Computed values

[TASK] N on O's site with added H near the interface of amorphous HfO2 on amorphous In2O3, 2.3 Å into the amorphous In2O3 from interface 1 (remark: one site in one model; a metastable level in HSE06; the glass itself may hold the carrier; the passivant doesn't stay bonded at the defect; includes a wider rearrangement of the stack; its depth differs with its charge; the same calculation in HSE06 missed its lab check): transition level above valence band of amorphous In2O3 (+6/+5) = 1.51 eV, transition level above valence band of amorphous In2O3 (+5/+4) = 1.30 eV, transition level above valence band of amorphous In2O3 (+2/+1) = 1.09 eV